Computed values

As5Fe12 (No. 155) by r2SCAN meta-GGA => net magnetic moment μ 1.7 μB/atom
Ca3O32PdV12 (No. 2) by HSE06 hybrid DFT (remark: the magnetic order is undecided) => net magnetic moment μ 0.1 μB/atom
CdGe2Na2Se6 (No. 9) by r2SCAN+rVV10 => net magnetic moment μ 0.0 μB/atom
P3Sr (No. 12) by r2SCAN meta-GGA => net magnetic moment μ 0.0 μB/atom